Computed values

## beta-germanium nitride (P63/m), P63 starting geometry
DFT-r2SCAN results
remark: doubtful: it includes the strain energy of another functional's geometry
relative energy E_rel (reference: P63/m structure): -0.03 meV atom⁻¹

## willemite-II Si3N4 (I-43d)
DFT-PBE results
remark: doubtful: it includes the strain energy of another functional's geometry
relative energy E_rel (reference: P63/m structure): 99.28 meV atom⁻¹

## SiP2O7 (P63/m), started as P63
MACE-MPA-0+D3(BJ) (machine-learned potential) results
relative energy E_rel (reference: P63/m structure): 0.00 meV atom⁻¹